First-principles data

According to HSE06 hybrid DFT, the Mg–S complex (Mg_Si–S_C) in 4H-silicon carbide (ground-state structure at each charge state q) (remark: not checked against measurements) has a ΔE_f (q = +1, E_F = E_VBM) at a hydrostatic volume change ΔV/V_0 = -1.5% of 336 meV, a ΔE_f (q = +1, E_F = E_VBM) at a hydrostatic volume change ΔV/V_0 = +1.5% of -331 meV, a strain-induced shift in formation energy under -2% in-plane biaxial strain on (001), q = +1, E_F = E_VBM of 1010 meV, a strain-induced shift in formation energy under +2% in-plane biaxial strain on (001), q = +1, E_F = E_VBM of -843 meV, an E_form(ε = -1%) − E_form(ε = 0), uniaxial σ ∥ [100], q = +1, E_F = E_V, lowest-energy orientation of 223 meV and an E_form(ε = +1%) − E_form(ε = 0), uniaxial σ ∥ [100], q = +1, E_F = E_V, lowest-energy orientation of -187 meV. According to HSE06 hybrid DFT, the Ga–H complex (Ga_Si–H_i) in α-quartz silica (ground-state structure at each charge state q) (remark: the supercell may bias an open shell's anisotropy; not checked against measurements) has a ΔE_f (q = +1, E_F = E_VBM) at a hydrostatic volume change ΔV/V_0 = -1.5% of 27 meV, a ΔE_f (q = +1, E_F = E_VBM) at a hydrostatic volume change ΔV/V_0 = +1.5% of -23 meV, a strain-induced shift in formation energy under -2% in-plane biaxial strain on (001), q = +1, E_F = E_VBM of 65 meV, a strain-induced shift in formation energy under +2% in-plane biaxial strain on (001), q = +1, E_F = E_VBM of -81 meV, an E_form(ε = -1%) − E_form(ε = 0), uniaxial σ ∥ [100], q = +1, E_F = E_V, lowest-energy orientation of -2 meV and an E_form(ε = +1%) − E_form(ε = 0), uniaxial σ ∥ [100], q = +1, E_F = E_V, lowest-energy orientation of -23 meV. At the HSE06 hybrid DFT level, the In–Pt complex (In_Si–Pt_Si) in silicon (ground-state structure at each charge state q) shows a ΔE_f (q = +1, E_F = E_VBM) at a hydrostatic volume change ΔV/V_0 = -1.5% of 96 meV, a ΔE_f (q = +1, E_F = E_VBM) at a hydrostatic volume change ΔV/V_0 = +1.5% of -94 meV, a formation energy shift for q = +1 at E_F = E_V under -2% in-plane biaxial strain on (001), energetically preferred orientation of 226 meV, a formation energy shift for q = +1 at E_F = E_V under +2% in-plane biaxial strain on (001), energetically preferred orientation of -16 meV, an E_form(ε = -1%) − E_form(ε = 0), uniaxial σ ∥ [110], q = +1, E_F = E_V, lowest-energy orientation of 99 meV and an E_form(ε = +1%) − E_form(ε = 0), uniaxial σ ∥ [110], q = +1, E_F = E_V, lowest-energy orientation of -9 meV. At the HSE06 hybrid DFT level, W on Hf's site next to Y on Zr's site in HfZrO4 [Pc] (an ordered alloy, in its lowest form at each charge) (remark: the supercell may bias an open shell's anisotropy; not checked against measurements) shows a formation energy change ΔE_form of the defect in charge state 0 for a -1.5% hydrostatic change in cell volume of 44 meV, a formation energy change ΔE_form of the defect in charge state 0 for a +1.5% hydrostatic change in cell volume of -48 meV, a formation energy at -2% (001) biaxial strain relative to the unstrained crystal, q = 0 of 50 meV, a strain-induced shift in formation energy for charge state q = 0, uniaxial stress along [100], ε = -1% of 1 meV and a strain-induced shift in formation energy for charge state q = 0, uniaxial stress along [100], ε = +1% of -6 meV. According to HSE06 hybrid DFT, the Al–Cu complex (Al_Hf–Cu_i) in monoclinic hafnium oxide [P2_1/c, #14] (ground-state structure at each charge state q) (remark: not checked against measurements) has a formation energy change ΔE_form of the defect in charge state 0 for a -1.5% hydrostatic change in cell volume of 17 meV, a formation energy change ΔE_form of the defect in charge state 0 for a +1.5% hydrostatic change in cell volume of -17 meV, a formation energy at -2% (001) biaxial strain relative to the unstrained crystal, q = 0 of -182 meV, a formation energy at +2% (001) biaxial strain relative to the unstrained crystal, q = 0 of 132 meV, a strain-induced shift in formation energy for charge state q = 0, uniaxial stress along [100], ε = -1% of -16 meV and a strain-induced shift in formation energy for charge state q = 0, uniaxial stress along [100], ε = +1% of 21 meV. At the HSE06 hybrid DFT level, the Ca–S complex (Ca_Ga–S_N) in gallium nitride (ground-state structure at each charge state q) (remark: not checked against measurements) shows a ΔE_f (q = +1, E_F = E_VBM) at a hydrostatic volume change ΔV/V_0 = -1.5% of 427 meV, a ΔE_f (q = +1, E_F = E_VBM) at a hydrostatic volume change ΔV/V_0 = +1.5% of -418 meV, a strain-induced shift in formation energy under -2% in-plane biaxial strain on (001), q = +1, E_F = E_VBM of 1092 meV, a strain-induced shift in formation energy under +2% in-plane biaxial strain on (001), q = +1, E_F = E_VBM of -940 meV, an E_form(ε = -1%) − E_form(ε = 0), uniaxial σ ∥ [100], q = +1, E_F = E_V, lowest-energy orientation of 214 meV and an E_form(ε = +1%) − E_form(ε = 0), uniaxial σ ∥ [100], q = +1, E_F = E_V, lowest-energy orientation of -155 meV. According to HSE06 hybrid DFT, the Ga–La complex (Ga_Al–La_Al) in alpha-alumina (ground-state structure at each charge state q) (remark: not checked against measurements) has a ΔE_f (q = -2, E_F = E_VBM) at a hydrostatic volume change ΔV/V_0 = -1.5% of 780 meV, a ΔE_f (q = -2, E_F = E_VBM) at a hydrostatic volume change ΔV/V_0 = +1.5% of -770 meV, a strain-induced shift in formation energy under +2% in-plane biaxial strain on (001), q = -2, E_F = E_VBM of -2458 meV, an E_form(ε = -1%) − E_form(ε = 0), uniaxial σ ∥ [100], q = -2, E_F = E_V, lowest-energy orientation of 280 meV and an E_form(ε = +1%) − E_form(ε = 0), uniaxial σ ∥ [100], q = -2, E_F = E_V, lowest-energy orientation of -497 meV. At the HSE06 hybrid DFT level, the Ta–vacancy complex (Ta_Zr–V_O) in monoclinic zirconia (ground-state structure at each charge state q) (remark: not checked against measurements) shows a ΔE_f (q = +1, E_F = E_VBM) at a hydrostatic volume change ΔV/V_0 = -1.5% of -98 meV, a ΔE_f (q = +1, E_F = E_VBM) at a hydrostatic volume change ΔV/V_0 = +1.5% of 71 meV, a strain-induced shift in formation energy under -2% in-plane biaxial strain on (001), q = +1, E_F = E_VBM of -281 meV, a strain-induced shift in formation energy under +2% in-plane biaxial strain on (001), q = +1, E_F = E_VBM of 122 meV, a ΔE^f (q = +1, E_F = E_v, σ ∥ [100], ε = -1%) of -50 meV and a ΔE^f (q = +1, E_F = E_v, σ ∥ [100], ε = +1%) of 45 meV.